First-principles data

Cu2AlGa3O8 (space group R-3m) by PBEsol -> alloy formation enthalpy from the Fd-3m parent compounds CuAl2O4 and CuGa2O4 4.028 meV per atom, Poisson's ratio (Voigt–Reuss–Hill average) 0.375, polycrystalline longitudinal sound velocity 6.618 km s⁻¹, transverse sound velocity vt of the polycrystalline aggregate 2.957 km s⁻¹, elastic Debye temperature θD 459.7 K